DFT results

amorphous SiO2 of ordinary density, built by bond switching, one N2 molecule
functional: r2SCAN on r2SCAN+rVV10 geometries
remark: not checked against measurements; the glass is a bond-switching model
dissolution energy at the most favourable site (referenced to the free gas, negative for binding, 5-cell median): -0.06 eV

non-crystalline silicon oxycarbide containing 9 atom % C but no H (simulation cell Si42C10O64), one HF molecule
functional: r2SCAN on r2SCAN+rVV10 geometries
remark: not checked against measurements; the glass is a bond-switching model; for the intact gas, which may also react with the glass
dissolution energy at the most favourable site (referenced to the free gas, negative for binding, 5-cell median): -0.41 eV

amorphous Si4O5N2, one Xe atom
functional: rev-vdW-DF2 on r2SCAN+rVV10 geometries
remark: not checked against measurements; a learned potential made the glass
dissolution energy at the most favourable site (referenced to the free gas, negative for binding, 5-cell median): 0.38 eV

carbon-doped oxide (SiCOH) with one CH3 per Si (amorphous Si22C22O33H66 model), one NH3 molecule
functional: r2SCAN+rVV10
remark: not checked against measurements; the glass is a bond-switching model
dissolution energy at the most favourable site (referenced to the free gas, negative for binding, 5-cell median): -0.43 eV
solution energy E_sol including ZPE at the lowest-energy site (vs. the free gas, negative = bound, median of 5 cells): -0.36 eV

amorphous Si3N4, one Ar atom
functional: PBE0-D3(BJ) on r2SCAN+rVV10 geometries
remark: not checked against measurements; a learned potential made the glass
dissolution energy at the most favourable site (referenced to the free gas, negative for binding, 5-cell median): 1.06 eV